DFT results

* Ba₂Cu₂PtO₆ in Cm, monoclinic: r2SCAN+U mean Bader charge (Ba) 1.58 e, mean Bader charge (Cu) 0.94 e, mean Bader charge (Pt) 1.66 e, mean Bader charge (O) -1.12 e
* CuAu₄Zn₄ in I4/mmm, tetragonal: DFT (r2SCAN) mean Bader charge (Cu) 0.12 e, mean Bader charge (Au) -0.52 e, mean Bader charge (Zn) 0.49 e
* Tl₂BiScTe₄ in P2/m, monoclinic: r2SCAN+rVV10 mean Bader charge (Tl) 0.47 e, mean Bader charge (Bi) 0.84 e, mean Bader charge (Sc) 1.70 e, mean Bader charge (Te) -0.87 e
* HfCo4Sn in F-43m: DFT (r2SCAN) mean Bader charge (Hf) 1.55 e, mean Bader charge (Co) -0.38 e, mean Bader charge (Sn) -0.04 e
* Al₂(HPO₃)₃·4H₂O in P2₁, monoclinic: DFT (r2SCAN) mean Bader charge (Al) 2.63 e, mean Bader charge (H) 0.31 e, mean Bader charge (P) 3.71 e, mean Bader charge (O) -1.52 e
* Zr₃PdZn₃ in Imm2, orthorhombic: DFT (r2SCAN) mean Bader charge (Zr) 1.19 e, mean Bader charge (Pd) -1.26 e, mean Bader charge (Zn) -0.77 e
* tavorite-type lithium titanium oxyphosphate: DFT (r2SCAN) mean Bader charge (Li) 0.92 e, mean Bader charge (Ti) 2.39 e, mean Bader charge (P) 3.89 e, mean Bader charge (O) -1.44 e
* Rb₂HfSe₃ in Cmcm, orthorhombic: r2SCAN+rVV10 mean Bader charge (Rb) 0.82 e, mean Bader charge (Hf) 2.02 e, mean Bader charge (Se) -1.22 e
* Sc₅GaSb₂ in I4/mcm, tetragonal: DFT (r2SCAN) mean Bader charge (Sc) 1.26 e, mean Bader charge (Ga) -1.97 e, mean Bader charge (Sb) -2.18 e
* Ca₂MnPd₃As₄ in P-4m2, tetragonal: DFT (r2SCAN) mean Bader charge (Ca) 1.46 e, mean Bader charge (Mn) 0.82 e, mean Bader charge (Pd) -0.52 e, mean Bader charge (As) -0.55 e
* TlPbSnBr₅ in C2/c, monoclinic: r2SCAN+rVV10 mean Bader charge (Tl) 0.72 e, mean Bader charge (Pb) 1.20 e, mean Bader charge (Sn) 1.16 e, mean Bader charge (Br) -0.62 e
* K2Hg7 in P-3m1: DFT (r2SCAN) mean Bader charge (K) 0.78 e, mean Bader charge (Hg) -0.22 e